[DFT (PBEsol)] Hf3TiO8 (Immm): calculated density = 8.313 g/cm^3, mean NN distance = 2.008 Å, unit-cell parameter a = 6.276 Å, b lattice parameter = 6.727 Å, lattice parameter c = 6.730 Å, average nearest-neighbor distance around Ti (CN = 6) = 1.983 Å
[DFT (PBE)] Zr4C3N (#221): calculated density = 6.720 g/cm^3, mean NN distance = 2.340 Å, unit-cell parameter a = 4.680 Å, average nearest-neighbor distance around N (CN = 6) = 2.340 Å, average nearest-neighbor distance around C (CN = 6) = 2.340 Å
[DFT (PBE)] Cd3F2Br3Cl (#42): calculated density = 3.930 g/cm^3, mean NN distance = 2.419 Å, unit-cell parameter a = 8.576 Å, b lattice parameter = 11.12 Å, lattice parameter c = 11.52 Å, average nearest-neighbor distance around Br (CN = 3) = 2.807 Å
[DFT (PBEsol)] YIn2Cu3O6 (#12): calculated density = 5.905 g/cm^3, mean NN distance = 1.917 Å, unit-cell parameter a = 5.852 Å, b lattice parameter = 10.13 Å, lattice parameter c = 6.064 Å, lattice angle β of the conventional cell = 108.8 deg